formula & system & theory & remark & local magnetic moment on the Mn solute [μ_B] \\
\hline
Mn impurity at the bcc Mo Σ5 (310)[001] symmetric tilt GB & on Mo sites, solute coverage 6.37 atoms/nm² & LDA & the functionals differ on the solute's moment & 1.19 \\
Mn at the Σ5 (310)[001] symmetric tilt grain boundary in fcc Cu & substituting for Cu, 4.95 solute atoms per nm² & PBEsol & - & 3.81 \\
Mn-doped (10-12)[1-210] symmetric tilt grain boundary in hcp Ru & on Ru sites, solute coverage 1.46 atoms/nm² & r2SCAN & the functionals differ on the solute's moment & 2.77 \\
fcc Ir Σ7(321)[-111] symmetric tilt GB with Mn solute & on Ir sites, solute coverage 3.62 atoms/nm² & LDA & - & 2.52 \\